RbCd2P3 (rubidium cadmium phosphide) in Imm2 by r²SCAN -> net spin moment 0.00 Bohr magnetons per atom